First-principles data

According to r2SCAN+rVV10, a surface As atom (bonded to 3 Ga, and to Si of the adsorbate; 0.4 Å below the adsorbate-free surface's top heavy atom) beside reacted SiH2I2 (split into H2ISi (on As) and I (on Ga)) on clean GaAs(110) (coverage 0.74 per nm²) (remark: other products may be lower) has a smallest bonded As–Ga distance of 2.45 Å, a longest As–Ga bond length of 2.55 Å and a bond length between surface As and adsorbate Si of 2.33 Å.
At the DD-r2SCAN level, Ge substituting for Al complexed with Mg substituting for Al in corundum (aluminum oxide) (in its lowest form at each charge) (remark: the pair may not be bound; its two charges lie on unlike sites or axes; not checked against measurements) shows a transition level ε(0/2−) measured from the VBM of 7.56 eV, a shift per unit pressure of the (0/-2) defect level measured from the valence band edge, ET − EV of 38 meV/GPa and a pressure derivative of the (0/-2) level depth below the conduction-band minimum of 12 meV/GPa.